DFT results

formula & space group & theory & lowest zone-center optical phonon frequency (negative if imaginary) [cm-1] \\
\hline
hexagonal ordered NiP$_{0.5}$As$_{0.5}$ & P-6m2, #187 & PET-OMat-S (machine-learned potential) & 122.0 \\
trigonal Co$_{2}$AlPb$_{2}$ & P-3m1, #164 & SevenNet-l3i5 (machine-learned potential) & 60.84 \\
trigonal InGaAlAs$_{3}$ & P3m1, #156 & MACE-MPA-0+D3(BJ) (machine-learned potential) & 44.53 \\
tetragonal NiZnAl$_{4}$ & I422, #97 & MACE-MPA-0 (machine-learned potential) & 124.5 \\
monoclinic In$_{2}$Ga$_{2}$Se$_{3}$Te & Pm, #6 & PET-MAD-S 1.6+D3(BJ) (machine-learned potential) & 43.52 \\
monoclinic Os$_{2}$P$_{2}$NCl & Pc, #7 & PET-OMAD-S (machine-learned potential) & 124.2 \\
orthorhombic ordered PdGe$_{0.5}$Si$_{0.5}$ & Pmn2$_{1}$, #31 & MACE-MPA-0 (machine-learned potential) & 80.65 \\
GaAlBi2 & P3m1 & DFT-PBEsol & 25.37 \\